Formula; Space group; System; Functional; Remark; Isotropic ¹⁷⁷Hf hyperfine coupling a [MHz]; Axial ¹⁷⁷Hf hyperfine coupling b (A∥ = a + 2b) [MHz]
o-HfO2; Pca21, #29; Mg(Hf)-Ta(Hf) pair, charge 0, spin 1/2, about C1 symmetry, nucleus: Hf with 7 O at 2.02 to 2.26 Å, 2.24 Å from the atom with the most spin; r²SCAN on HSE06 geometries; "this charge is never the stable one; the electron may be partly the host's own; the isotropic part lacks core polarization"; -15.4; 0.27